Simulation summary

Task: estimate the r2SCAN+rVV10 result for SiH2 adsorbed on the Ir(111)(2×2)-O surface with O in fcc hollows at 1/4 ML (intact molecule, surface coverage 0.98 nm^-2) (remark: at best metastable, as a reacted form is lower in r2SCAN+rVV10; a bond of the surface opens).
Answer: shortest interfacial Si-Ir bond, adsorbate Si to substrate Ir 2.35 Å, shortest interfacial Si-O bond, adsorbate Si to substrate O 1.70 Å and maximum change in Si–H bond length upon adsorption -0.036 Å